Simulation summary

| Formula | Symmetry | Case | Method | Result |
|---|---|---|---|---|
| HfTi2N3 | Immm, orthorhombic | - | LDA | density of states within about 0.4 eV of the Fermi level 0.411 states/eV per atom |
| TaSi3C4 | P3m1, trigonal | - | TPSS | density of states within about 0.4 eV of the Fermi level 0.277 states/eV per atom |
| Fe6PtNi | P4/mmm, tetragonal | - | rev-vdW-DF2 | density of states within about 0.4 eV of the Fermi level 1.019 states/eV per atom; spin polarisation near the Fermi level -54.97 %; largest spin moment on one atom 2.752 μB |
| Ca3LaSi8 | P-4m2, tetragonal | point defect Al_{Si} (site 1 of 4), 12.5% Al | rSCAN | density of states within about 0.4 eV of the Fermi level 0.264 states/eV per atom |